{"compound": "alpha-alumina", "space_group": "R-3c", "system": "native oxygen interstitial, spin-polarized, total moment 1 μB at charge state -1 and 0 μB at charge state -2", "method": "DD-r²SCAN", "remark": "one charge is never the lowest (negative U)", "(-/2-) thermodynamic transition level above the valence band edge [eV]": 4.85, "(-/2-) thermodynamic transition level below the conduction band edge [eV]": 5.30}
{"compound": "m-hafnium oxide", "system": "fluorine-on-oxygen substitution, O site with CN = 3, q = -1, defect conc. 1E20/cm3, excl. free-carrier scattering, a axis shortest and c longest", "method": "HSE06 (partly with r²SCAN force constants) + T-matrix and Boltzmann transport", "remark": "the same calculation in r2SCAN missed its lab check on dopants that give free carriers; the defect's scattering is probably a little low; the change in the bonds probably reaches beyond the atoms calculated; the host's anharmonic force constants fit less well than usual", "lattice thermal conductivity along the a axis at 300 K [W/(m·K)]": 11.9, "κph (∥ b, T = 300 K) [W/(m·K)]": 12.6, "lattice thermal conductivity perpendicular to the ab plane at 300 K [W/(m·K)]": 10.2}
{"compound": "diamond cubic Si", "space_group": "Fd-3m", "system": "Y on Si's site, charge +1, Y relaxed off the site", "method": "hybrid DFT (HSE06)", "remark": "rough, as its electronic state depends on the k-points", "d(Y–Si) for the 2 closest Si neighboring Y or its starting site [Å]": 2.69, "longitudinal force constant between Y and each of the 2 nearest Si atoms neighboring it or its starting site [eV/Å²]": 6.1, "Y···Si contact distance for the 3rd to 4th closest of the Si atoms adjacent to Y or to its site before relaxation [Å]": 2.85, "Y–Si stretching force constant for the 3rd to 4th nearest Si among the neighbors of Y and of its initial site [eV/Å²]": 4.8}
{"compound": "amorphous form of InGaZnO4", "system": "Ga atom (bonded to 4 O; 3.82 Å from the defect) at an O vacancy holding one H (charge -1; as H on metal; the missing O was bonded to 3 In and 1 Ga; nearest metals In at 2.1 Å, In at 2.3 Å, Ga at 2.4 Å, In at 2.6 Å and Ga at 3.7 Å)", "method": "LAK on r²SCAN geometries", "remark": "such values missed their lab check; a learned potential made the glass; metals trap two of the electrons, and in HSE06 such forms are almost never as stable as charge +1", "nuclear quadrupole coupling constant C_Q of ⁷¹Ga [MHz]": -16.6}
{"compound": "a-SiO2 surface at a coverage of 4.1 OH/nm²", "system": "band of the symmetric Si-C stretch of CH3 bonded to Si (mixed with the motion of the slab's own bonds; one mode per cell) at the reacting site before the step O-H* + O-SiMe2(NMe2)* → (O)2SiMe2* + HNMe2 (earlier: SiMe2(NMe2)2 binds at O-H and loses NMe2 as HNMe2), simulation cell of 1.5 nm²", "method": "r²SCAN+rVV10", "remark": "one small patch, and a learned potential made the glass; less sure, as it couples to atoms that were held", "assigned motion's contribution to the vibrational band [%]": 33}
{"compound": "uncovered (110) face of tungsten", "system": "C atom (in C10H9ClHf; bonded to H, 2 C and Hf; one of 7 alike) of reacted HfCp2Cl2 (split into C10H9ClHf (on W), H (on W) and Cl (on W)), surface coverage 0.88 nm⁻²", "method": "r²SCAN ΔSCF on r²SCAN+rVV10 geometries", "remark": "its lab check passed, but had no case like this; other products may be lower; a charge-transfer final state, so the main line may lie higher", "C 1s BE (vs. EF, one-point calibration to experiment) [eV]": 285.04}
{"compound": "Rh(111) with adsorbed cyclo-CH(O)CHCHCHCHCH", "method": "r²SCAN+rVV10//rev-vdW-DF2", "remark": "the same calculation in rev-vdW-DF2 missed its lab check; the slab's lower magnetic state isn't used", "reaction energy to form it from the gases H2O, CH4 and H2 [eV]": 5.70}
{"compound": "atomic H on C-precovered Mo(321) (7.2 C/nm²)", "system": "A = 1.11 nm²", "method": "optB88-vdW//rev-vdW-DF2", "remark": "the same calculation in rev-vdW-DF2 missed its lab check on clean surfaces; the surface itself rearranges", "reaction energy of formation from gaseous H2 [eV]": -0.58, "change in adsorption energy relative to the clean surface (positive = weaker binding) [eV]": 0.18}
{"compound": "β-Si3N4(0001) surface with 6.0 NH2/nm² and 6.0 NH/nm²", "system": "reaction N-SiH2(NEt2)* + H → N-SiH2* + HNEt2 (ligand's removal by a hydrogen atom; following N-H* + SiH2(NEt2)2 → N-SiH2(NEt2)* + HNEt2; the grafted Si is bonded to one NH of the surface), surface supercell of 1.50 nm²", "method": "RPBE//r²SCAN+rVV10", "remark": "not checked against measurements; includes a rearrangement after desorption; the saddle covers only part of the step", "overall activation energy, largest rise from any state to a later one, with desorption included [eV]": 0.53}
{"compound": "bare Ru(0001)", "system": "reaction HfCp(NMe2)3 → C11H22HfN3* + H* (by C-H scission; HfCp(NMe2)3 = (cyclopentadienyl)tris(dimethylamido)hafnium) at a full inhibitor layer of methanethiol (bound by MeSH → CH3S* + ½ H2; 6.3 per nm²), 1.57 nm² cell, gas at 10 Pa", "method": "transition-state theory on optB88-vdW//r²SCAN+rVV10", "remark": "not checked against measurements; a product has no bond to the surface, and might desorb; an unconfirmed saddle; the inhibitors move aside, over an unknown barrier; with estimated vibrations", "log10 of the back-reaction rate constant in s⁻¹ at 250 °C": 8.9}
{"compound": "gas-phase silylation reaction HfI4 + Si2H6 → Hf(SiH3)I3 + SiH3I", "method": "PW6B95-D3(BJ)//ωB97X-D3(BJ)", "remark": "not checked against measurements; the saddle lies below the separated products", "enthalpic barrier at 298 K from infinitely separated reactants along the singlet reaction path [kJ mol⁻¹]": 108.6}
{"compound": "gaseous GaMe2(NH2)", "system": "name: amidodimethylgallium", "method": "ωB97X-D3(BJ)", "Ga–C interatomic distance (central atom to ligand) [Å]": 1.967, "R_Ga–N [Å]": 1.826, "angle subtended at Ga by two C atoms [deg]": 126, "angle C-Ga-N [deg]": 117}
{"compound": "In-Ga-Zn oxide (amorphous, 4:2:3 metal atomic ratio)", "system": "O vacancy (charge +1; the missing O was bonded to 2 In and 1 Ga; nearest metals Ga at 1.7 Å, In at 2.0 Å, In at 2.1 Å, In at 3.1 Å and Ga at 3.2 Å)", "method": "LAK on r²SCAN geometries", "remark": "not checked against measurements; a learned potential made the glass; this form is never the stable one in HSE06", "RMS field spread σB of the whole In, Ga and H EPR hyperfine pattern about its center of gravity [mT]": 112.7, "standard deviation of the complete electron paramagnetic resonance line shape from hyperfine coupling to all indium, gallium and hydrogen nuclei but the single largest contributor [mT]": 63.8, "participation ratio P of the spin distribution (~170-atom cell, whole cell = 1)": 0.088}
{"compound": "aluminum", "space_group": "Fm-3m", "system": "under uniaxial tension along [111], all other stress components relaxed", "method": "DFT (r2SCAN)", "transverse strain ε⊥ orthogonal to [1-10] and the load under an applied tensile strain of 15% [%]": -2.5}
{"compound": "AlN (wurtzite), Be content 16.7% and Sn content 16.7% of cation sites", "system": "zero external stress, random alloy modelled by one Al32Be8Sn8N48 SQS", "method": "DFT (LDA)", "remark": "not checked against measurements", "a [Å]": 3.108, "unit-cell parameter c [Å]": 4.991}